Simulation summary

DFT-PBEsol predicts that tetragonal intermetallic Zr3MnPd4 [P4/mmm] (same cell size and shape as Ti3MnPd4) has an average nearest-neighbor distance of 2.644 angstrom and a mean first-shell distance at the Zr site of 2.784 angstrom.

DFT (r2SCAN) gives cubic strontium cobalt tungsten oxide (Sr2CoWO6) [Fm-3m] (same cell size and shape as Ba2CoWO6) an average nearest-neighbor distance of 2.142 angstrom and an average distance from the Sr site to its 12 nearest neighbors of 2.861 angstrom.